Calculated properties

DFT-r2SCAN run on Ba2AgAu4Zn3 (space group P-4m2) finished: electric field gradient (EFG) Vzz at barium nuclei = -0.89 ×10²¹ V/m², asymmetry parameter η of the Ba EFG tensor = 0.38, magnitude of e²qQ/h at the Ba site = 5.07 MHz, highest pure quadrupole resonance frequency of barium = 2.60 MHz, electric field gradient (EFG) Vzz at silver nuclei = 4.68 ×10²¹ V/m², asymmetry parameter η of the Ag EFG tensor = 0.00
DFT-r2SCAN run on Ba1 O9 Te4 (space group C2/c) finished: electric field gradient (EFG) Vzz at barium nuclei = -6.19 ×10²¹ V/m², asymmetry parameter η of the Ba EFG tensor = 0.51, magnitude of e²qQ/h at the Ba site = 35.3 MHz, highest pure quadrupole resonance frequency of barium = 18.4 MHz
r²SCAN+rVV10 run on Gd2CoSiI2 (space group P3m1) finished: electric field gradient (EFG) Vzz at cobalt nuclei = 1.24 ×10²¹ V/m², asymmetry parameter η of the Co EFG tensor = 0.00, magnitude of e²qQ/h at the Co site = 12.6 MHz, highest pure quadrupole resonance frequency of cobalt = 2.71 MHz, electric field gradient (EFG) Vzz at silicon nuclei = 1.50 ×10²¹ V/m², asymmetry parameter η of the Si EFG tensor = 0.00
DFT-r2SCAN run on InCr5Se8 (space group C2/m) finished: electric field gradient (EFG) Vzz at indium nuclei = -3.18 ×10²¹ V/m², asymmetry parameter η of the In EFG tensor = 0.96, magnitude of e²qQ/h at the In site = 59.5 MHz, highest pure quadrupole resonance frequency of indium = 9.12 MHz
DFT-r2SCAN run on YCoB2 (space group Pnma) finished: electric field gradient (EFG) Vzz at yttrium nuclei = -4.77 ×10²¹ V/m², asymmetry parameter η of the Y EFG tensor = 0.81, electric field gradient (EFG) Vzz at cobalt nuclei = -3.84 ×10²¹ V/m², asymmetry parameter η of the Co EFG tensor = 0.96, magnitude of e²qQ/h at the Co site = 39.0 MHz, highest pure quadrupole resonance frequency of cobalt = 7.52 MHz
DFT-r2SCAN run on Cs1 F6 Nb1 Rb1 (space group P-31c) finished: electric field gradient (EFG) Vzz at fluorine nuclei = 4.53 ×10²¹ V/m², asymmetry parameter η of the F EFG tensor = 0.52
DFT-r2SCAN run on Al1 Ba4 Si3 (space group Pmm2) finished: electric field gradient (EFG) Vzz at aluminum nuclei = 1.76 ×10²¹ V/m², asymmetry parameter η of the Al EFG tensor = 0.26, magnitude of e²qQ/h at the Al site = 6.22 MHz, highest pure quadrupole resonance frequency of aluminum = 1.84 MHz
DFT-r2SCAN run on GaHf5S8 (space group C2/m) finished: electric field gradient (EFG) Vzz at gallium nuclei = -6.31 ×10²¹ V/m², asymmetry parameter η of the Ga EFG tensor = 0.20, magnitude of e²qQ/h at the Ga site = 26.1 MHz, highest pure quadrupole resonance frequency of gallium = 13.1 MHz
DFT-r2SCAN run on Cu3 Ni1 (space group P2/m) finished: electric field gradient (EFG) Vzz at nickel nuclei = 0.48 ×10²¹ V/m², asymmetry parameter η of the Ni EFG tensor = 0.78, magnitude of e²qQ/h at the Ni site = 1.89 MHz, highest pure quadrupole resonance frequency of nickel = 1.03 MHz
r²SCAN+U run on Cl6 Mn1 Pu1 Tl1 (space group P-31c) finished: electric field gradient (EFG) Vzz at thallium nuclei = -2.25 ×10²¹ V/m², asymmetry parameter η of the Tl EFG tensor = 0.25, electric field gradient (EFG) Vzz at manganese nuclei = -0.186 ×10²¹ V/m², asymmetry parameter η of the Mn EFG tensor = 0.81, magnitude of e²qQ/h at the Mn site = 1.49 MHz, highest pure quadrupole resonance frequency of manganese = 0.406 MHz
r²SCAN+rVV10 run on C4H4AgF4N2NbO (space group Cmce) finished: electric field gradient (EFG) Vzz at silver nuclei = -19.2 ×10²¹ V/m², asymmetry parameter η of the Ag EFG tensor = 0.30, electric field gradient (EFG) Vzz at niobium nuclei = -3.98 ×10²¹ V/m², asymmetry parameter η of the Nb EFG tensor = 1, magnitude of e²qQ/h at the Nb site = 30.8 MHz, highest pure quadrupole resonance frequency of niobium = 4.70 MHz
DFT-r2SCAN run on Al1 Pd1 Y1 (space group Pnma) finished: electric field gradient (EFG) Vzz at yttrium nuclei = 5.14 ×10²¹ V/m², asymmetry parameter η of the Y EFG tensor = 0.13, electric field gradient (EFG) Vzz at aluminum nuclei = -1.15 ×10²¹ V/m², asymmetry parameter η of the Al EFG tensor = 0.73, magnitude of e²qQ/h at the Al site = 4.07 MHz, highest pure quadrupole resonance frequency of aluminum = 1.13 MHz
r²SCAN+rVV10 run on La4 P2 Se1 Te1 (space group P2/m) finished: electric field gradient (EFG) Vzz at tellurium nuclei = 0.65 ×10²¹ V/m², asymmetry parameter η of the Te EFG tensor = 0.48, electric field gradient (EFG) Vzz at selenium nuclei = -0.50 ×10²¹ V/m², asymmetry parameter η of the Se EFG tensor = 0.41
DFT-r2SCAN run on C1 In1 Y2 (space group R-3m) finished: electric field gradient (EFG) Vzz at yttrium nuclei = 2.23 ×10²¹ V/m², asymmetry parameter η of the Y EFG tensor = 0.00, electric field gradient (EFG) Vzz at indium nuclei = -31.3 ×10²¹ V/m², asymmetry parameter η of the In EFG tensor = 0.00, magnitude of e²qQ/h at the In site = 584 MHz, highest pure quadrupole resonance frequency of indium = 97.3 MHz
DFT-r2SCAN run on CrMnCo2 (space group I4/mmm) finished: electric field gradient (EFG) Vzz at chromium nuclei = -2.11 ×10²¹ V/m², asymmetry parameter η of the Cr EFG tensor = 0.00, magnitude of e²qQ/h at the Cr site = 7.66 MHz, highest pure quadrupole resonance frequency of chromium = 3.83 MHz, electric field gradient (EFG) Vzz at manganese nuclei = -1.97 ×10²¹ V/m², asymmetry parameter η of the Mn EFG tensor = 0.00
r²SCAN+rVV10 run on Se2 Y1 (space group Immm) finished: electric field gradient (EFG) Vzz at yttrium nuclei = 1.44 ×10²¹ V/m², asymmetry parameter η of the Y EFG tensor = 0.56